Simulation summary

At the HSEsol level, Cs2ZrTe3 (space group Cmcm) shows a total magnetic moment per atom of 0.0 μB per atom.
At the r2SCAN+U+rVV10 level, K3NaFeCl6 (space group R-3c) (remark: the magnetic order is undecided) shows a total magnetic moment per atom of 0.0 μB per atom.
According to r2SCAN, β-LiFeO2 has a total magnetic moment per atom of 0.0 μB per atom.
At the r2SCAN level, Li5CoN2 (space group P6/mmm) shows a total magnetic moment per atom of 0.0 μB per atom.
According to r2SCAN, TlAgI2 (space group I4/mcm) has a total magnetic moment per atom of 0.0 μB per atom.
According to r2SCAN, NbBe2H9 (space group P1) has a total magnetic moment per atom of 0.0 μB per atom.
According to r2SCAN, BeMnN2 (space group I-42d) has a total magnetic moment per atom of 0.7 μB per atom.
According to r2SCAN, ScMn3B2 (space group P6/mmm) has a total magnetic moment per atom of 1.0 μB per atom.
At the r2SCAN+rVV10 level, Rb2VNCl5 (space group I4/mmm) shows a total magnetic moment per atom of 0.0 μB per atom.
According to PBE, LuTa2B4 (space group Immm) has a total magnetic moment per atom of 0.0 μB per atom.
According to r2SCAN, NbCo4Be2Si2 (space group P4/mmm) has a total magnetic moment per atom of 0.0 μB per atom.
At the r2SCAN level, TmHf5NiSb2 (space group Amm2) (remark: 4f moments left out) shows a total magnetic moment per atom of 0.0 μB per atom.
At the r2SCAN+U level, Na2Co5O10 (space group P-1) shows a total magnetic moment per atom of 0.0 μB per atom.
At the r2SCAN+rVV10 level, scheelite-type AgTcO4 shows a total magnetic moment per atom of 0.0 μB per atom.
According to r2SCAN, ordered Sr0.5Ca0.5Fe2As2 (space group Cmmm) has a total magnetic moment per atom of 0.0 μB per atom.
According to r2SCAN, YScB8 (space group P4/mbm) has a total magnetic moment per atom of 0.0 μB per atom.